Simulation summary

formula	space group	system	functional	E(ε) − E(0) [meV/atom]	mean in-plane stress σ∥ (positive = tensile) [GPa]
ordered Hg0.6Zn0.4S	R3m	+2% equibiaxial strain in (11-20)	Stillinger-Weber (force field)	6.614	2.222